Computed values

## a free-standing (101) film of 6 cation layers cut from rutile (P42/mnm) SnO2, in-plane lattice relaxed, with areas as cut, bare
one-shot HSE06 on r²SCAN+rVV10 orbitals and geometries results
remark: not checked against measurements; the k-mesh can miss a band edge
average ionization potential of the two surfaces: 8.47 eV

## h-BN, Ru on the B site
r²SCAN+rVV10 results
nearest-neighbour Ru–N distance, charge state -1: 1.99 angstrom
off-centre displacement of the Ru atom at charge -1: 1.37 angstrom
nearest-neighbour Ru–N distance, charge state -2: 1.99 angstrom
off-centre displacement of the Ru atom at charge -2: 1.06 angstrom

## amorphous HfO2 with 6.7 OH per nm², HfCl4 adsorbed on a full inhibitor layer of butylphosphonic acid (bound by BuPO3H2 + OH* → PC4H10O3* + H2O; 3.3 per nm²), less one molecule per cell,, 1.19 nm² cell
r²SCAN+rVV10 results
remark: one patch of a glass that a learned potential made
d(Hf_mol···P_inh), shortest: 2.88 angstrom
d(Hf_mol···O_inh), shortest: 2.17 angstrom
precursor Hf height relative to the top of the undisturbed layer (highest heavy atom): -2.6 angstrom
net Bader charge on the adsorbed molecule: -0.11 e

## bare Mo(110), reaction MoO2Cl2 → MoO2Cl* + Cl* at a full inhibitor layer of benzotriazole (bound by benzotriazole → C6H5N3*; 2.0 per nm²), 1.54 nm² cell
r²SCAN+rVV10 results
remark: not checked against measurements; the inhibitors move aside, over an unknown barrier
energy of the adsorbed products relative to the separated reactants: -2.95 eV

## free-standing α-Ga2O3(11-20) thin film (corundum, R-3c, 3 cation layers), indexed with a = 5.0 Å, b = 5.0 Å, c = 13.4 Å, no adsorbates
r²SCAN+rVV10 results
remark: not checked against measurements; it may have no barrier to the lower form; only metastable
mean bond distance from surface O to its 2 nearest-neighbor cations: 1.81 angstrom
mean QTAIM charge of surface O with 2 nearest-neighbour cations: -1.23 e
mean bond distance from surface O to its 3 nearest-neighbor cations: 1.94 angstrom
mean QTAIM charge of surface O with 3 nearest-neighbour cations: -1.25 e
mean bond distance from surface O to its 4 nearest-neighbor cations: 2.07 angstrom
mean QTAIM charge of surface O with 4 nearest-neighbour cations: -1.30 e

## amorphous InGaZnO4 (a-InGaZnO4), O atom (bonded to 3 Ga; 3.98 Å from the defect) at an O vacancy (charge 0; the missing O was bonded to 2 Ga and 1 Zn; nearest metals Ga at 1.6 Å, Zn at 1.6 Å, Ga at 1.7 Å, Zn at 3.1 Å and In at 3.3 Å)
LAK on r²SCAN geometries results
remark: such values missed their lab check; a learned potential made the glass
C_Q (e²qQ/h) of ¹⁷O: 5.27 MHz

## Si-I, defect pair of an O interstitial and a substitutional Se atom, spin state with total moment 1 μB for defect charge +1 and 0 μB for defect charge 0
r²SCAN results
remark: this method missed its lab check
ε(+/0) − E_v: 0.63 eV
E_c − ε(+/0): 0.15 eV

## Ir in Fm-3m, No. 225, Pd solute–vacancy exchange jump into a neighboring Ir site, hop length 2.72 Å, hop vector (0, 0.5, 0.5) in units of the lattice vectors a, b, c
r²SCAN + a wind-force scattering model results
remark: this method missed its lab check; the calculated sign isn't robust; its sign is often wrong in transition metals
wind effective charge–resistivity product K for current along the hop direction (negative if the atom is pushed with the electrons): -8 μΩ cm